the IrPd<sub>5</sub>(11-20) surface (P-6m2) (film thickness 4.1 Å) was studied in HSE06, where its calculated energy band gap equals 0.00 eV. Within PBEsol, the Ba<sub>2</sub>MoO<sub>4</sub>(001) surface (I4/mmm) (film thickness 13.5 Å) is found to have a surface energy of 0.49 J/m2. Within vdW-DF2, Y<sub>2</sub>Fe<sub>3</sub>Al (P6<sub>3</sub>/mmc) is found to have a calculated energy band gap of 0.00 eV. the MgZrPd<sub>2</sub>(110) surface (P4/mmm) (film thickness 9.1 Å) was studied in optB88-vdW, where its E<sub>vac</sub> − E<sub>F</sub> equals 4.12 eV. Within LDA, a sheet of Fe2Ga2S5 (remark: doubtful: the cells may be in different spin or electronic states, so their differences needn't come from the stated change) is found to have a D(E) averaged from about 0.4 eV below to about 0.4 eV above E<sub>F</sub> of 0.479 states/eV per atom. Within r2SCAN, the point defect Zn<sub>i</sub><sup>0</sup> in ordered Hg<sub>0.75</sub>Zn<sub>0.25</sub>S (P-43m) (relative to the pure elements, supercell of 32 atoms) is found to have a formation energy of 0.77 eV. The point defect Pt<sub>Mo</sub> in beta-molybdenum diboride (R-3m) (substitution level 1/8) was studied in HSE06, where its D(E) averaged from about 0.4 eV below to about 0.4 eV above E<sub>F</sub> equals 0.287 states/eV per atom. the Pd<sub>2</sub>Te<sub>3</sub>(10-11) surface (R-3c) (film thickness 8.6 Å) was studied in HISS, where its calculated energy band gap equals 0.00 eV. The point defect Vac<sub>Cl</sub><sup>0</sup> (2-fold site) in K<sub>2</sub>NaMnCl<sub>6</sub> (I4/m) (30-atom supercell) was studied in r2SCAN, where its calculated largest gap near E<sub>F</sub> equals 1.538 eV and its calculated ε(lowest unoccupied) − ε(highest occupied) equals 0.000 eV. Within HSEsol, the point defect Br<sub>S</sub> (site 1 of 2) in a sheet of ZrTiSnS<sub>6</sub> (substitution level 1/24) is found to have an IP of 6.02 eV. The point defect Ta<sub>Sc</sub> in ScNi<sub>2</sub>Cu<sub>4</sub> (I4/mmm) (substitution level 1/4) was studied in mBEEF, where its D(E) averaged from about 0.4 eV below to about 0.4 eV above E<sub>F</sub> equals 0.655 states/eV per atom. Within r2SCAN, the point defect Cl<sub>Se</sub> (next to 3 Pb and 3 Sn) in Pb<sub>2</sub>SnS<sub>2</sub>Se (P1) (substitution level 1/6) (remark: doubtful) is found to have a substitutional energy of -0.14 eV. A 2D sheet of monoclinic In2SSeTe (Cm) (1 layer thick) was studied in rev-vdW-DF2 (remark: doubtful), where its E<sub>vac</sub> − E<sub>F</sub> equals 4.98 eV. A neutral Zn-on-S antisite (next to 3 Al and 1 Zn) in ZnAl5S8 (I-4m2) (28-atom cell, from the pure elements) was studied in vdW-DF2 (remark: doubtful: it includes the strain energy of another functional's geometry), where its formation energy equals 4.26 eV. The point defect Ga<sub>La</sub><sup>0</sup> in La<sub>2</sub>Rh<sub>4</sub>GaSn<sub>3</sub> (P-4m2) (30-atom supercell) was studied in HSE06, where its D(E) averaged from about 0.4 eV below to about 0.4 eV above E<sub>F</sub> equals 0.404 states/eV per atom. the La<sub>3</sub>Ag<sub>2</sub>Zn(101) surface (P4/mmm) (film thickness 10.6 Å) was studied in r2SCAN+SOC (remark: doubtful), where its D(E) averaged from about 0.2 eV below to about 0.2 eV above E<sub>F</sub> equals 1.041 states/eV per atom. Within PET-OMat-S (machine-learned potential), La2Pd2Cu (Immm) is found to have an incompressibility of 73 GPa. A neutral Se vacancy in AgCd2AlSe4 (I-42m) (32-atom cell, from the pure elements) was studied in r2SCAN+rVV10, where its formation energy equals 2.89 eV. Within rVV10, the point defect Vac<sub>S</sub><sup>0</sup> (site 5 of 6) in TiSn<sub>3</sub>S<sub>6</sub>Te<sub>2</sub> (P3m1) (relative to the pure elements, supercell of 36 atoms) is found to have a formation energy of 1.32 eV. Within HSE06, the K<sub>2</sub>NaSbO<sub>4</sub>(100) surface (I-4) (film thickness 12.2 Å) is found to have an IP of 7.18 eV. Ca<sub>4</sub>PtAu (C2/c) was studied in r2SCAN, where its D(E) averaged from about 0.4 eV below to about 0.4 eV above E<sub>F</sub> equals 0.554 states/eV per atom. the CoPtCu(110) surface (P4mm) (film thickness 5.7 Å) was studied in r2SCAN+rVV10 (remark: doubtful: it includes the strain energy of another functional's geometry), where its surface energy equals 2.39 J/m2. The point defect Tl<sub>Hg</sub> in zinc blende mercury selenide (F-43m) (substitution level 1/16) was studied in r2SCAN, where its substitutional energy equals 0.20 eV. Within r2SCAN, VSnS3Se (Ima2) is found to have a net spin moment of 0.19 μB per atom.